First-principles data

At the r2SCAN+rVV10 shifted to the HSE06 gap level, MgNa2Se2 (Ibam) shows a direct optical absorption onset E_onset at 1 μm⁻¹ of 3.25 eV, a calculated onset energy in excess of the band gap Eg of 0.10 eV, a direct optical absorption onset E_onset at 10 μm⁻¹ of 4.23 eV, a direct absorption coefficient at 589 nm of 0.00 per μm and an ideal solar conversion efficiency of a 0.5 micron thick PV cell without phonon-assisted absorption of 2.5 %.

At the r2SCAN+U shifted to the HSE06 gap level, KPbCeCl6 (P-31c) shows a direct optical absorption onset E_onset at 1 μm⁻¹ of 6.32 eV, a calculated onset energy in excess of the band gap Eg of 1.46 eV, a direct optical absorption onset E_onset at 10 μm⁻¹ of 7.88 eV, a direct absorption coefficient at 589 nm of 0.00 per μm and an ideal solar conversion efficiency of a 0.5 micron thick PV cell without phonon-assisted absorption of 0.0 %.

According to r2SCAN+U shifted to the HSE06 gap, NiYF5 (C2/c) has a direct optical absorption onset E_onset at 1 μm⁻¹ of 6.60 eV, a calculated onset energy in excess of the band gap Eg of 0.24 eV, a direct optical absorption onset E_onset at 10 μm⁻¹ of 8.80 eV, a direct absorption coefficient at 589 nm of 0.00 per μm and an ideal solar conversion efficiency of a 0.5 micron thick PV cell without phonon-assisted absorption of 0.0 %.

According to r2SCAN+rVV10 shifted to the HSE06 gap, zirconium tungstomolybdate (ZrWMoO8) (P3m1) has a direct optical absorption onset E_onset at 1 μm⁻¹ of 4.87 eV, a calculated onset energy in excess of the band gap Eg of 0.11 eV, a direct optical absorption onset E_onset at 10 μm⁻¹ of 5.21 eV, a direct absorption coefficient at 589 nm of 0.00 per μm and an ideal solar conversion efficiency of a 0.5 micron thick PV cell without phonon-assisted absorption of 0.0 %.

According to r2SCAN shifted to the HSE06 gap, GeSe2O6 (P2_1/c) has a direct optical absorption onset E_onset at 1 μm⁻¹ of 5.89 eV, a calculated onset energy in excess of the band gap Eg of 0.06 eV, a direct optical absorption onset E_onset at 10 μm⁻¹ of 6.28 eV, a direct absorption coefficient at 589 nm of 0.00 per μm and an ideal solar conversion efficiency of a 0.5 micron thick PV cell without phonon-assisted absorption of 0.0 %.

At the r2SCAN+U shifted to the HSE06 gap level, CrSrBaO4 (P2_1/m) shows a direct optical absorption onset E_onset at 1 μm⁻¹ of 3.63 eV, a calculated onset energy in excess of the band gap Eg of 0.10 eV, a direct optical absorption onset E_onset at 10 μm⁻¹ of 3.81 eV, a direct absorption coefficient at 589 nm of 0.00 per μm and an ideal solar conversion efficiency of a 0.5 micron thick PV cell without phonon-assisted absorption of 0.8 %.

At the r2SCAN shifted to the HSE06 gap level, Rb2BaC2O6 (R-3m) shows a direct optical absorption onset E_onset at 1 μm⁻¹ of 6.84 eV, a calculated onset energy in excess of the band gap Eg of 1.49 eV, a direct optical absorption onset E_onset at 10 μm⁻¹ of 7.78 eV, a direct absorption coefficient at 589 nm of 0.00 per μm and an ideal solar conversion efficiency of a 0.5 micron thick PV cell without phonon-assisted absorption of 0.0 %.

At the r2SCAN+rVV10 shifted to the HSE06 gap level, Ag2ScCl5 (Cmcm) shows a direct optical absorption onset E_onset at 1 μm⁻¹ of 4.33 eV, a calculated onset energy in excess of the band gap Eg of 0.27 eV, a direct optical absorption onset E_onset at 10 μm⁻¹ of 4.51 eV, a direct absorption coefficient at 589 nm of 0.00 per μm and an ideal solar conversion efficiency of a 0.5 micron thick PV cell without phonon-assisted absorption of 0.0 %.